Relaxed structures from a DFT study of O on As's site at the As core of the Frank partial of vacancy type in GaAs (F-43m)

They can include metastable forms and reference structures, such as a clean host or a free molecule. Learned potentials proposed many of the starting structures, and made any amorphous part.

The defect in the dipole's cell (As307Ga308O, charge +1), relaxed in r2SCAN:
616
Lattice="21.3215 -21.2769 -1.8854 20.0624 21.2769 1.9412 0 0 16.0337" pbc="T T T"
Ga 10.256 -3.729 -0.062
As 26.35 -8.618 0.045
Ga 28.585 -7.624 0.002
Ga 14.822 -7.409 0.044
Ga 7.857 -6.708 0.039
As 21.716 -5.315 0.049
As 28.54 -5.207 0.011
As 14.839 -4.971 0.028
Ga 24.021 -4.558 0.046
Ga 17.183 -4.332 0.045
As 7.892 -4.247 0.023
Ga 30.554 -3.833 0.045
Ga 3.346 -3.007 0.026
As 24.078 -2.119 0.036
Ga 29.511 -1.672 0.036
Ga 19.532 -1.167 0.046
Ga 26.337 -1.224 0.028
Ga 12.641 -0.841 0.019
As 3.483 -0.528 0.036
As 19.138 -18.325 0.097
Ga 21.533 -17.578 0.1
As 21.654 -15.117 0.081
Ga 24.03 -14.361 0.078
Ga 16.983 -14.101 0.08
As 24.056 -11.894 0.061
As 17.041 -11.638 0.069
Ga 26.394 -11.086 0.06
Ga 19.394 -10.953 0.068
Ga 12.443 -10.437 0.075
As 19.407 -8.499 0.059
As 12.457 -7.984 0.079
Ga 21.734 -7.764 0.059
As 33.111 -7.295 0.089
Ga 35.324 -6.161 0.079
As 35.302 -3.659 0.07
Ga 37.663 -2.808 0.066
As 17.213 -1.904 0.051
As 37.726 -0.32 0.053
As 12.697 1.477 0.745
Ga 10.047 6.532 1.613
As 7.56 5.963 1.907
As 13.914 7.692 1.919
Ga 16.214 8.601 1.948
Ga 27.669 -14.354 2.047
As 8.96 -7.62 2.05
As 25.174 -5.334 2.047
As 11.32 -4.538 2.046
Ga 27.431 -4.398 2.03
As 4.483 -3.893 2.033
Ga 6.866 -3.268 2.038
As 20.66 -2.016 2.045
As 27.709 -1.957 2.029
As 13.689 -1.777 2.048
Ga 22.972 -1.254 2.044
Ga 16.053 -1.073 2.04
As 7.126 -0.78 2.034
As 34.075 -0.26 2.049
Ga 4.79 0.242 2.013
Ga 31.868 1.012 2.032
As 22.947 1.175 2.032
As 16.203 1.332 2.032
Ga 25.26 1.952 2.028
Ga 18.481 2.11 2.03
As 4.971 2.731 1.991
Ga 7.372 3.441 1.988
As 32.16 3.487 2.022
Ga 34.552 4.041 2.026
As 25.258 4.357 2.018
As 18.435 4.539 2.02
As 11.388 4.581 2.041
Ga 27.615 4.912 2.018
Ga 13.781 5.282 2.023
Ga 20.747 5.299 2.015
As 34.679 6.521 2.014
As 27.709 7.342 2.007
As 20.808 7.735 1.997
Ga 30.097 7.837 2.01
Ga 23.131 8.459 2.001
As 30.133 10.289 1.999
As 23.178 10.898 1.988
As 16.292 11.051 1.969
Ga 11.802 11.545 2.012
Ga 25.52 11.562 1.991
Ga 18.606 11.866 1.972
As 25.554 14.004 1.978
As 18.635 14.326 1.968
Ga 20.975 15.087 1.971
As 21.038 17.547 1.962
As 22.729 -18.405 2.105
Ga 17.966 -17.474 2.098
As 25.265 -15.163 2.059
As 18.112 -15 2.085
Ga 20.486 -14.277 2.086
As 20.541 -11.813 2.072
As 27.593 -11.817 2.071
As 13.571 -11.353 2.069
Ga 22.89 -11.06 2.07
Ga 15.927 -10.728 2.071
As 22.887 -8.598 2.06
As 15.941 -8.275 2.062
As 29.769 -8.022 2.069
Ga 25.204 -7.791 2.057
Ga 18.289 -7.627 2.063
Ga 11.31 -7.02 2.054
Ga 31.906 -6.658 2.088
As 18.293 -5.184 2.054
Ga 20.611 -4.458 2.053
Ga 13.728 -4.174 2.053
As 31.883 -4.165 2.064
Ga 34.069 -2.865 2.066
Ga 38.968 0.477 2.056
Ga 29.697 -10.452 2.154
As 9.781 10.096 2.194
As 12.647 1.532 3.275
As 10.505 8.031 3.438
Ga 14.961 2.17 3.932
Ga 12.89 8.524 3.928
As 12.462 -7.974 4.035
Ga 3.352 -2.991 4.031
As 17.211 -1.895 4.038
Ga 29.513 -1.659 4.029
Ga 19.532 -1.164 4.04
Ga 26.347 -1.225 4.044
As 3.494 -0.509 4.003
Ga 1.176 0.401 3.996
As 30.527 0.524 4.042
Ga 35.373 0.551 4.044
As 26.371 1.155 4.041
Ga 21.819 2.016 4.038
As 8.523 2.522 4.007
As 35.638 3.073 4.036
Ga 3.813 3.632 3.994
As 28.717 4.119 4.043
As 21.848 4.45 4.027
Ga 31.114 4.476 4.039
As 14.974 4.567 4.019
Ga 24.169 5.179 4.04
Ga 17.281 5.371 4.008
As 31.218 6.927 4.02
Ga 33.591 7.468 4.022
As 24.235 7.606 4.011
As 17.355 7.805 3.964
Ga 26.586 8.247 3.992
Ga 19.673 8.583 3.986
As 26.638 10.676 3.989
As 13.005 10.925 4.002
As 19.735 11.031 3.982
Ga 29.017 11.203 4
Ga 22.064 11.773 3.986
Ga 15.227 11.9 3.994
As 22.11 14.228 3.978
As 15.19 14.354 3.972
Ga 24.463 14.917 3.984
Ga 17.505 15.182 3.973
As 17.524 17.641 3.96
Ga 19.889 18.412 3.964
As 19.98 20.886 3.952
As 19.143 -18.323 4.104
Ga 21.538 -17.575 4.106
As 21.671 -15.114 4.087
Ga 24.056 -14.358 4.081
Ga 16.986 -14.105 4.089
As 24.048 -11.89 4.081
As 17.042 -11.64 4.075
Ga 26.377 -11.075 4.089
As 30.91 -11.086 4.115
Ga 19.396 -10.955 4.077
Ga 12.45 -10.426 4.057
As 26.338 -8.603 4.073
As 19.411 -8.502 4.067
Ga 21.74 -7.767 4.066
Ga 28.537 -7.536 4.1
Ga 14.826 -7.402 4.077
As 33.089 -7.316 4.088
Ga 7.857 -6.706 4.057
Ga 35.303 -6.17 4.085
As 21.723 -5.317 4.057
As 28.504 -5.142 4.073
As 14.841 -4.962 4.08
Ga 24.03 -4.561 4.056
Ga 17.185 -4.325 4.059
As 7.895 -4.242 4.056
Ga 30.548 -3.82 4.074
Ga 10.256 -3.708 4.146
As 35.294 -3.662 4.069
Ga 37.658 -2.808 4.075
As 24.088 -2.122 4.05
Ga 12.637 -0.787 4.053
As 37.724 -0.318 4.06
Ga 8.218 0.035 4.128
As 19.509 1.271 4.065
Ga 10.941 3.206 4.067
As 10.318 -1.284 4.779
Ga 28.59 1.831 4.8
Ga 9.597 7.707 5.813
As 7.518 6.16 5.949
As 13.95 7.679 5.944
As 4.455 -3.902 6.038
Ga 6.816 -3.251 6.045
As 6.885 -0.736 6.042
Ga 4.666 0.315 6.021
Ga 31.927 0.894 6.045
As 22.907 1.162 6.041
Ga 25.192 1.905 6.04
Ga 18.324 2.138 6.04
As 5.007 2.8 6.002
As 32.159 3.425 6.032
Ga 7.451 3.575 6
Ga 34.539 4.033 6.039
As 25.299 4.335 6.028
As 11.384 4.567 6.046
As 18.392 4.564 6.031
Ga 27.639 5.051 6.025
Ga 13.742 5.236 6.02
Ga 20.719 5.296 6.024
As 34.681 6.514 6.03
As 27.695 7.444 6.016
As 20.78 7.735 6.003
Ga 30.101 7.859 6.018
Ga 23.112 8.462 6.007
Ga 16.215 8.595 5.965
As 30.141 10.306 6.008
As 23.174 10.9 5.993
As 16.326 11.052 5.992
Ga 11.725 11.496 5.98
Ga 25.524 11.543 5.998
Ga 18.625 11.873 5.993
As 25.557 13.993 5.991
As 18.647 14.333 5.978
Ga 20.983 15.094 5.98
As 21.047 17.555 5.968
As 22.727 -18.404 6.114
Ga 17.97 -17.473 6.106
As 25.243 -15.16 6.102
As 18.123 -14.998 6.095
Ga 20.503 -14.278 6.097
Ga 27.624 -14.327 6.091
As 20.538 -11.814 6.085
As 27.597 -11.806 6.1
As 13.563 -11.331 6.076
Ga 22.883 -11.062 6.088
Ga 15.929 -10.742 6.081
As 22.881 -8.599 6.076
As 15.947 -8.295 6.072
As 29.793 -8.079 6.099
Ga 25.194 -7.788 6.081
As 8.977 -7.624 6.059
Ga 18.292 -7.632 6.072
Ga 11.362 -7.143 6.063
Ga 31.902 -6.668 6.095
As 25.168 -5.328 6.069
As 18.295 -5.19 6.062
As 11.404 -4.715 6.055
Ga 20.614 -4.465 6.063
Ga 27.403 -4.341 6.075
As 31.889 -4.166 6.079
Ga 13.726 -4.028 6.064
Ga 34.083 -2.879 6.076
As 20.639 -2.025 6.053
As 27.723 -1.916 6.061
As 13.813 -1.565 6.066
Ga 22.957 -1.267 6.054
Ga 16.16 -1.015 6.054
As 34.134 -0.287 6.058
Ga 38.979 0.478 6.064
As 15.973 1.397 6.05
Ga 29.78 -10.545 6.158
As 10.311 -1.272 7.306
Ga 28.59 1.833 7.274
As 10.865 6.981 7.751
Ga 8.23 0.074 7.941
Ga 12.786 8.432 7.946
As 14.838 -4.957 8.05
As 7.898 -4.235 8.038
Ga 10.258 -3.697 7.956
Ga 3.355 -2.985 8.041
As 3.499 -0.5 8.047
Ga 1.177 0.403 8.034
As 30.524 0.526 8.044
As 26.373 1.158 8.04
As 19.505 1.275 8.018
Ga 21.815 2.02 8.038
As 8.551 2.578 8.023
As 35.642 3.07 8.043
Ga 3.809 3.639 7.999
As 28.718 4.125 8.012
As 21.844 4.454 8.026
Ga 31.115 4.477 8.021
Ga 24.165 5.181 8.01
Ga 17.259 5.389 8.039
As 31.219 6.929 8.02
Ga 33.587 7.483 8.026
As 24.225 7.608 8.015
As 17.336 7.822 8.006
Ga 26.579 8.245 8.036
Ga 19.659 8.584 8.007
As 26.632 10.674 8.015
As 12.926 10.855 7.974
As 19.751 11.031 7.996
Ga 29.01 11.202 8.011
Ga 22.073 11.772 7.999
Ga 15.159 11.863 7.978
As 22.108 14.225 7.987
As 15.175 14.333 7.973
Ga 24.456 14.911 7.988
Ga 17.493 15.174 7.977
As 17.523 17.639 7.966
Ga 19.893 18.418 7.97
As 20.008 20.893 7.957
As 19.143 -18.323 8.113
Ga 21.539 -17.574 8.117
As 21.676 -15.114 8.111
Ga 24.063 -14.357 8.121
Ga 16.988 -14.103 8.096
As 24.045 -11.891 8.1
As 17.045 -11.64 8.088
Ga 26.375 -11.084 8.103
Ga 19.398 -10.955 8.09
Ga 12.444 -10.434 8.09
As 26.338 -8.608 8.091
As 19.412 -8.502 8.079
As 12.458 -7.979 8.094
Ga 21.741 -7.768 8.083
Ga 28.537 -7.538 8.09
Ga 14.822 -7.4 8.063
As 33.104 -7.338 8.084
Ga 7.86 -6.699 8.056
Ga 35.306 -6.177 8.091
As 21.724 -5.317 8.071
As 28.504 -5.144 8.081
Ga 24.03 -4.56 8.077
Ga 17.184 -4.324 8.062
Ga 30.548 -3.822 8.086
As 35.296 -3.666 8.084
Ga 37.659 -2.809 8.083
As 24.089 -2.121 8.061
As 17.21 -1.895 8.069
Ga 29.514 -1.659 8.062
Ga 19.53 -1.161 8.063
Ga 26.347 -1.222 8.062
Ga 12.609 -0.725 8.053
As 37.726 -0.319 8.07
Ga 35.375 0.549 8.069
Ga 14.937 2.22 8.148
As 14.939 4.619 8.06
Ga 10.937 3.423 8.174
As 12.605 1.625 8.817
As 9.717 9.976 9.943
Ga 29.788 -10.555 9.975
As 4.488 -3.885 10.045
Ga 6.871 -3.249 10.048
As 7.137 -0.754 10.034
Ga 4.801 0.268 10.031
As 22.949 1.177 10.044
As 16.184 1.355 10.038
Ga 25.26 1.955 10.048
Ga 18.466 2.127 10.043
As 4.982 2.764 10.013
Ga 7.384 3.508 10.015
As 32.162 3.487 10.041
Ga 34.554 4.041 10.043
As 25.258 4.359 10.033
As 18.419 4.557 10.029
Ga 27.616 4.913 10.035
Ga 20.735 5.307 10.03
As 7.495 6.065 9.989
As 34.683 6.521 10.03
Ga 9.754 7.245 9.96
As 27.709 7.343 10.022
As 20.779 7.744 10.018
As 13.908 7.756 10.016
Ga 30.097 7.839 10.025
Ga 23.11 8.462 10.019
Ga 16.197 8.62 10.02
As 30.134 10.291 10.015
As 23.176 10.902 10.009
As 16.319 11.069 9.982
Ga 11.71 11.462 9.976
Ga 25.52 11.565 10.01
Ga 18.622 11.878 9.991
As 25.557 14.009 9.996
As 18.647 14.337 9.983
Ga 20.984 15.099 9.988
As 21.049 17.56 9.978
As 22.726 -18.409 10.124
Ga 17.966 -17.477 10.113
As 25.291 -15.17 10.134
As 18.113 -15.002 10.103
Ga 27.72 -14.373 10.147
Ga 20.488 -14.279 10.105
As 20.541 -11.815 10.099
As 27.626 -11.842 10.097
As 13.571 -11.354 10.083
Ga 22.89 -11.062 10.106
Ga 15.926 -10.73 10.086
As 22.886 -8.6 10.092
As 15.941 -8.277 10.075
As 29.804 -8.1 10.079
Ga 25.204 -7.793 10.097
As 8.964 -7.616 10.064
Ga 18.289 -7.628 10.077
Ga 11.313 -7.013 10.068
Ga 31.91 -6.681 10.074
As 25.173 -5.336 10.088
As 18.295 -5.185 10.066
As 11.32 -4.528 10.058
Ga 20.611 -4.458 10.068
Ga 27.428 -4.394 10.112
As 31.89 -4.183 10.086
Ga 13.72 -4.134 10.061
Ga 34.069 -2.871 10.08
As 20.661 -2.016 10.056
As 27.707 -1.954 10.09
As 13.671 -1.722 10.052
Ga 22.971 -1.252 10.06
Ga 16.047 -1.052 10.052
As 34.075 -0.263 10.065
Ga 38.971 0.478 10.072
Ga 31.87 1.011 10.054
Ga 13.699 5.347 10.052
As 11.25 4.917 10.153
As 12.626 1.587 11.336
As 12.461 -7.976 12.046
Ga 3.347 -2.999 12.041
As 17.212 -1.896 12.039
Ga 29.514 -1.678 12.05
Ga 19.532 -1.163 12.047
As 3.49 -0.518 12.006
Ga 1.173 0.395 12.013
Ga 21.821 2.019 12.047
Ga 14.963 2.19 11.95
As 8.516 2.519 12.029
Ga 10.89 3.32 11.956
Ga 3.809 3.629 12.02
As 21.85 4.453 12.034
As 14.971 4.586 12.007
Ga 17.283 5.381 12.029
As 31.218 6.926 12.034
Ga 33.59 7.466 12.035
As 24.236 7.61 12.019
As 17.336 7.814 12.029
Ga 26.588 8.249 12.005
Ga 19.661 8.586 12.027
As 26.64 10.678 12.006
As 12.996 10.912 11.969
As 19.732 11.034 12.008
Ga 29.019 11.206 12.015
Ga 22.063 11.776 12.009
Ga 15.216 11.891 11.987
As 22.113 14.231 11.995
As 15.189 14.348 11.982
Ga 24.466 14.923 12
Ga 17.503 15.179 11.985
As 17.525 17.64 11.974
Ga 19.889 18.415 11.977
As 19.984 20.889 11.964
As 19.138 -18.326 12.12
Ga 21.532 -17.581 12.123
As 21.661 -15.119 12.111
Ga 24.041 -14.368 12.108
Ga 16.979 -14.107 12.102
As 24.069 -11.9 12.108
As 17.037 -11.643 12.091
Ga 26.415 -11.097 12.1
Ga 19.389 -10.956 12.095
Ga 12.45 -10.428 12.071
As 26.36 -8.627 12.103
As 19.404 -8.502 12.084
Ga 21.731 -7.765 12.086
Ga 28.606 -7.652 12.13
Ga 14.824 -7.401 12.083
As 33.105 -7.314 12.083
Ga 7.858 -6.706 12.07
Ga 35.316 -6.17 12.097
As 21.714 -5.316 12.076
As 28.55 -5.228 12.115
As 14.841 -4.96 12.075
Ga 24.017 -4.557 12.08
Ga 17.185 -4.325 12.067
As 7.895 -4.242 12.064
Ga 30.555 -3.84 12.097
As 35.3 -3.665 12.082
Ga 37.661 -2.81 12.09
As 24.076 -2.118 12.071
Ga 26.333 -1.221 12.073
Ga 12.621 -0.761 12.069
As 37.725 -0.32 12.075
Ga 8.225 0.024 12.136
As 30.528 0.508 12.061
Ga 35.372 0.546 12.061
As 26.367 1.158 12.062
As 19.513 1.271 12.065
As 35.638 3.069 12.052
As 28.718 4.112 12.058
Ga 31.114 4.474 12.056
Ga 24.17 5.184 12.053
Ga 12.846 8.51 12.065
Ga 10.258 -3.718 12.16
As 10.482 7.921 12.512
As 10.316 -1.297 12.799
Ga 28.592 1.823 12.815
As 9.796 10.007 13.78
As 13.826 -1.597 14.049
As 6.88 -0.762 14.045
Ga 4.645 0.265 14.04
As 16.002 1.379 14.04
Ga 18.348 2.127 14.046
As 4.968 2.735 14.025
As 32.157 3.421 14.048
Ga 7.387 3.457 14.043
As 25.298 4.339 14.042
As 18.413 4.552 14.034
Ga 27.641 5.047 14.04
Ga 13.826 5.229 14.046
Ga 20.735 5.293 14.037
As 34.675 6.512 14.044
As 27.698 7.441 14.028
As 20.803 7.732 14.017
Ga 30.102 7.858 14.032
Ga 23.128 8.463 14.022
As 30.141 10.306 14.023
As 23.177 10.901 14.012
As 16.288 11.04 14.012
Ga 11.787 11.515 13.954
Ga 25.526 11.545 14.015
Ga 18.601 11.863 14.015
As 25.557 13.994 14.006
As 18.634 14.324 13.995
Ga 20.975 15.087 13.997
As 21.041 17.548 13.982
As 22.711 -18.422 14.131
Ga 17.966 -17.475 14.122
As 25.226 -15.203 14.116
As 18.109 -15 14.11
Ga 27.62 -14.464 14.11
Ga 20.483 -14.278 14.109
As 27.622 -11.94 14.107
As 20.537 -11.814 14.099
As 13.559 -11.333 14.092
Ga 22.885 -11.059 14.097
Ga 29.918 -10.957 14.102
Ga 15.923 -10.743 14.094
As 22.88 -8.597 14.089
As 29.909 -8.362 14.098
As 15.941 -8.297 14.082
Ga 25.194 -7.789 14.086
As 8.975 -7.627 14.074
Ga 18.285 -7.632 14.086
Ga 11.362 -7.154 14.078
Ga 31.92 -6.732 14.099
As 25.169 -5.33 14.079
As 18.287 -5.191 14.075
As 11.406 -4.73 14.066
Ga 20.603 -4.463 14.077
Ga 27.418 -4.369 14.074
As 31.903 -4.213 14.09
Ga 13.732 -4.053 14.065
As 4.449 -3.911 14.052
Ga 6.812 -3.27 14.056
Ga 34.087 -2.895 14.089
As 20.63 -2.024 14.066
As 27.716 -1.938 14.068
Ga 22.945 -1.263 14.068
Ga 16.17 -1.033 14.061
As 34.132 -0.296 14.074
Ga 38.977 0.475 14.079
Ga 31.927 0.889 14.061
As 22.905 1.166 14.053
Ga 25.188 1.913 14.054
Ga 34.537 4.03 14.054
As 11.497 4.344 14.126
As 7.605 5.954 14.08
As 13.901 7.656 14.063
Ga 16.199 8.585 14.055
Ga 10.158 6.418 14.379
As 10.319 -1.313 15.322
Ga 28.59 1.826 15.29
Ga 8.219 -0.015 15.966
Ga 1.165 0.385 16.049
As 26.369 1.156 16.049
As 19.514 1.267 16.034
As 8.531 2.461 16.04
Ga 3.788 3.599 16.019
As 28.717 4.12 16.028
As 21.851 4.449 16.043
Ga 31.114 4.476 16.036
Ga 24.171 5.181 16.028
As 31.216 6.928 16.036
O 10.796 7.28 16.008
Ga 33.584 7.482 16.042
As 24.238 7.607 16.03
As 17.393 7.795 16.021
Ga 26.589 8.243 16.05
Ga 12.547 8.267 16.005
Ga 19.702 8.582 16.022
As 26.634 10.672 16.031
As 12.831 10.753 16.003
As 19.744 11.027 16.011
Ga 29.011 11.2 16.027
Ga 15.101 11.799 16.004
Ga 22.069 11.769 16.016
As 22.103 14.221 16.003
As 15.148 14.291 15.992
Ga 24.452 14.905 16.004
Ga 17.473 15.147 15.995
As 17.512 17.62 15.983
Ga 19.885 18.402 15.985
As 20.001 20.879 15.971
As 30.523 0.514 16.058
Ga 35.373 0.545 16.084
Ga 21.821 2.016 16.055
Ga 14.996 2.164 16.141
As 35.639 3.067 16.059
As 14.997 4.562 16.068
Ga 17.307 5.362 16.051
Ga 10.944 3.12 16.178
